First-principles data

Q: What does r2SCAN shifted to the HSE06 gap give for the thallium silver fluoride TlAg5F6 in C2/m?
A: The refractive index at long wavelengths is 2.01, the electronic permittivity is 4.03, the refractive index at 589 nm is 2.10, the birefringence at long wavelengths is 0.043, the birefringence at 589 nm is 0.054 and the onset of direct absorption at 1 per μm is 3.24 eV.

Q: What does r2SCAN+rVV10 shifted to the HSE06 gap give for K3Pr2ErTe6 in C2/m?
A: The refractive index at long wavelengths is 2.50, the electronic permittivity is 6.27, the refractive index at 589 nm is 2.84, the birefringence at long wavelengths is 0.185, the birefringence at 589 nm is 0.347 and the onset of direct absorption at 1 per μm is 2.69 eV.

Task: estimate the r2SCAN+rVV10 shifted to the HSE06 gap result for C14H18N2OS in P-1.
Answer: refractive index at long wavelengths 1.73, electronic permittivity 2.98, refractive index at 589 nm 1.77, birefringence at long wavelengths 0.211, birefringence at 589 nm 0.236 and Abbe number 24

Task: estimate the r2SCAN shifted to the HSE06 gap result for the europium gallium fluoride EuGaF6 in Fm-3m.
Answer: refractive index at long wavelengths 1.36, electronic permittivity 1.85, refractive index at 589 nm 1.37, Abbe number 110, onset of direct absorption at 1 per μm 5.24 eV and calculated onset above band gap 0.13 eV